DFT results

crystal  space group  case  method  remark  minimum optical phonon frequency ω_min at the Γ point (imaginary modes negative) [cm⁻¹]
BiSbSe₂Te  R3m, rhombohedral  -  SevenNet-0+D3(BJ) (machine-learned potential)  -  38.85
PdCl₂  C2/m, monoclinic  -  r²SCAN+rVV10  -  52.02
ScInO3  R3c  +1% biaxial strain in the (10-10) plane, other dimensions held  PBEsol  -  134.8
GeBiSbSe4  R3m  -  LDA  -  47.26
TiSi₄C₅  I4̄m2, tetragonal  -  PET-OMat-S (machine-learned potential)  -  145.3
NaScZn₄P₄  P2/m, monoclinic  -  PET-OMat-S (machine-learned potential)  -  76.60
AuAlSe₂  -  2D sheet  MACE-MPA-0 (machine-learned potential)  doubtful: it relaxed to a cell whose proportions differ from the given one's by over 8%  57.47
InGaPSb  P3m1, trigonal  -  MACE-MPA-0+D3(BJ) (machine-learned potential)  -  50.99